Simulation summary

Calculations on 1L-WSSe (Se side down)/NiAl(110) with r2SCAN+rVV10 yield an energy per unit area to separate the interface into unrelaxed slabs of 0.356 J m-2, a vertical separation d_z at the interface of 3.51 Å, a WF of the contact of 4.88 eV and a vacuum level change (sheet-covered minus bare surface) of 0.532 eV.

Calculations on Cd3 F7 Sb3 Sr5 (P4/nmm) with an estimate of the branch point (r2SCAN+rVV10) yield a branch-point energy relative to the valence band maximum of -0.84 eV.

With r2SCAN+rVV10, we obtain for Fm3̄m Al(100) on a Fm3̄m RbF(100) substrate a minimum distance across the interface d_min of 3.34 Å and a dipole potential step across the interface of 1.20 eV.

Calculations on P2₁2₁2₁ BaGeO₃(001) on a Pnma SnSe(100) substrate with r2SCAN+rVV10 yield an interfacial work of separation of 0.522 J m-2, a minimum distance across the interface d_min of 2.39 Å and a dipole potential step across the interface of -1.37 eV.

With r2SCAN+rVV10, we obtain for F1 N3 Ta2 (C2/m) (partner: Cu(001)) a work of adhesion to Cu(001) (r2SCAN+rVV10) of 0.39 J m-2.

Calculations on Fm3̄m LiF(100) on top of P2₁/m ZrSe₃(001) with r2SCAN+rVV10 with HSE06 band edges yield a valence band step from the substrate to the film of -3.51 eV and a conduction band step from the substrate to the film of 7.40 eV.

With r2SCAN+rVV10, we obtain for I4₁md NbP(001) on an I4/mmm SnF₄(001) substrate a minimum distance across the interface d_min of 2.06 Å and a dipole potential step across the interface of -2.36 eV.

Calculations on R3̄c NdAlO₃(112̄0) on an I4/mcm Ba₃SiO₅(112) substrate with r2SCAN+rVV10 yield an interfacial work of separation of 0.720 J m-2, a minimum distance across the interface d_min of 2.30 Å and a dipole potential step across the interface of 2.55 eV.

Calculations on P6₃/mmc InSe(0001) on top of Pnma SnSe(100) with r2SCAN+rVV10 with HSE06 band edges yield a valence band step from the substrate to the film of -0.944 eV and a conduction band step from the substrate to the film of -0.805 eV.

Calculations on Be2 Ir1 Pt1 (Fm3̄m) with r²SCAN yield a shear elastic modulus of 137 GPa and a Young's modulus (Y) of 349 GPa.

Calculations on Hf4Mo2GaC5 (P63/mmc) with r²SCAN yield a crystal density of 11.28 g cm⁻³, an energy relative to competing phases of 21 meV/atom, a cohesive energy (E_coh) of 7.23 eV/atom and a density of states at the Fermi level of 0.24 per eV per atom.

Calculations on the R3m NiS(022̄1)/Pm3̄m ScF₃(110) interface with r2SCAN+rVV10 with HSE06 band edges (remark: this method failed a lab check: a barrier's change between two metals on one substrate) yield an electron injection barrier of 2.90 eV and a hole injection barrier of 5.89 eV.